DFT results

| formula | symmetry | system | functional | Néel temperature in the mean-field approximation (linear response) [K] | θ_CW (linear response) [K] | magnon bandwidth from linear-response theory [meV] |
|---|---|---|---|---|---|---|
| Sn₄Mn₄La₃Sr | P4/nmm | transition: Néel | r²SCAN linear response | 631 | -1072 | 77 |